crystal & system & method & average Mo-Mo bond length between deposited atoms and substrate atoms [Å] \\
\hline
bcc Mo(110) with one adsorbed Mo atom per cell & surface cell area 112 Å² & r2SCAN & 2.59 \\